Calculated properties

O dangling bond (backed by one Hf) with added H near the interface of amorphous HfO2 on monolayer WS2, d_int = 2.0 Å (in a-HfO2, from interface #1) by HSE06+D3(BJ) (remark: one site in one model; shallow levels aren't counted; a lower structure may be missing) -> stable charge across the gap of monolayer WS2 0.00 e